Q: What does r2SCAN meta-GGA give for the (001) face of ordered Ge0.5Si0.5O2 (space group P-42_1m) (film thickness 16.7 Å)?
A: The surface energy is 2.78 J/m^2.

Q: What does PET-MAD-S 1.6+D3(BJ) (machine-learned potential) give for the (11-20) surface of HgZn2S2Se (space group P3m1) (9.9 Å film)?
A: The surface energy is 0.48 J/m^2.

Q: What does r2SCAN meta-GGA give for the (11-20) face of SrSn2Ge2 (space group P-3m1) (film thickness 9.6 Å)?
A: The surface energy is 0.53 J/m^2.

Q: What does r2SCAN meta-GGA give for the (100) face of VO (space group P4/nmm) (film thickness 4.2 Å)?
A: The surface energy is 1.45 J/m^2.

Task: estimate the r2SCAN+SOC result for the (100) surface of Cd5STe4 (space group I-4m2) (4.5 Å film) (remark: doubtful: it includes the strain energy of another functional's geometry).
Answer: surface energy 0.25 J/m^2

Q: What does GGA-PBEsol give for the (001) face of Nb5Se4 (space group I4/m) (film thickness 3.4 Å)?
A: The surface energy is 1.55 J/m^2.

Q: What does GGA-PBEsol give for the (001) face of Ba2Ag2S2Se (space group C2/m) (film thickness 17.8 Å)?
A: The surface energy is 0.32 J/m^2.

Q: What does HSE06 hybrid DFT give for the (110) surface of Bi2Pd (space group Fm-3m) (7.2 Å film) (remark: doubtful: it includes the strain energy of another functional's geometry)?
A: The surface energy is 0.50 J/m^2.